First-principles data

BaCd₃Sn₂O₈ (space group #6) by DFT-PBEsol => electron effective mass 0.21 m_e
KNaHOCl (space group Pm) by hybrid DFT (HSE06) (remark: doubtful) => hole mass (harmonic mean over directions) 2.775 m_e
SrMgSe₂ (space group #166), biaxial ε∥ = +0.5%, (0001) plane by PBEsol0 => computed smallest direct gap 3.666 eV
Sc₂SiSe (space group #12) by DFT-PBEsol => volume 19.8 Å³/atom
TaCo₃ (space group #59) by DFT-PBEsol => formation energy -0.21 eV/atom
Pd4NiAu (space group P4/mmm) by DFT (r2SCAN) => transverse speed of sound in a polycrystal 2.037 km/s, elastic Debye temperature 279.0 K
Ta₂Pd (space group #129), [001], [100] shear strain component = +1.5% by HSEsol+SOC => computed band gap 0.00 eV
Li2MgZnH6 (space group R3), at 12 GPa by DFT (r2SCAN) => volume 7.3 Å³/atom